Computed values

Within DD-r2SCANH with spin-orbit coupling, Ac₂SeF₄ in R3̄m is found to have a calculated band gap of 5.70 eV.
Ca₃Ru₂Ga₂Si₄ in Immm was studied in DFT (r2SCAN), where its formation energy equals -0.64 eV per atom.
Within DFT (PBE), BaLu(BO₃)(CO₃) in P2₁/m is found to have a density of 5.45 g/cm³, an energy above competing phases of 21 meV/atom and a cohesive energy of 6.54 eV/atom.
WNi2Ir in Pmmn was studied in DFT (r2SCAN), where its magnetic moment equals 0.00 μB per atom.
KSrTaO₄ in Cmcm was studied in DFT (r2SCAN), where its formation energy equals -2.97 eV per atom.
LiCu₂SbS₄ in I4̄ was studied in hybrid DFT (HSE06), where its calculated band gap equals 1.46 eV.
AlOF in P2₁/c was studied in HSE06+D3, where its calculated band gap equals 7.26 eV.
KLaF₄ in P4/mmm was studied in r2SCANh, where its volume equals 17.1 Å³ per atom.
Ba₂LuBiO₆ in R3̄ was studied in hybrid DFT (HSE06), where its calculated band gap equals 3.58 eV.
LiSn₂Cl₅ in P1 was studied in HSEsol, where its calculated least direct gap equals 3.68 eV, its calculated band gap with spin-orbit coupling equals 3.22 eV, its density equals 3.35 g/cm³ and its energy above competing phases equals 42 meV/atom.
Within r2SCAN+rVV10, Na3SbSe3 in P213 is found to have a density of 4.00 g/cm³, an energy above competing phases of -21 meV/atom and a cohesive energy of 3.03 eV/atom.
Within hybrid DFT (HSE06), MnTcO₃ in R3̄ is found to have a volume of 11.3 Å³ per atom.
Within DFT (r2SCAN), PdPt₂Ag in R3̄m is found to have a largest atomic moment of 0.40 μB, a magnetisation of 0.12 T, a size of the spin polarisation at Fermi level of 39 % and a lead of parallel spins over the best other order of 1 meV per magnetic atom.
Within r2SCAN+rVV10, UOBr in P4/nmm is found to have a volume of 20.0 Å³ per atom.
Within r2SCAN+U, KMnF₄ in P2₁/c is found to have a calculated least direct gap of 2.29 eV.
Rb₂NaGdCl₆ in I4/m was studied in r2SCAN+rVV10 (remark: the magnetic order is undecided), where its magnetic moment equals 0.70 μB per atom.